Simulation summary

compound	symmetry	system	theory	computed band gap (+) or band overlap (−) with spin–orbit coupling [eV]
tetragonal NaAl3P2Se2	No. 115	temperature: 300, doping: 20	r2SCAN's bands with HSE06's correction to the gap (with spin-orbit coupling)	2.59
rhombohedral Cs3Ag3Sb2	No. 166	temperature: 600, doping: 20	r2SCAN's bands with HSE06's correction to the gap (with spin-orbit coupling)	1.81
cubic LiZrRhPb	No. 216	temperature: 300, doping: 20	r2SCAN's bands with HSE06's correction to the gap (with spin-orbit coupling)	1.52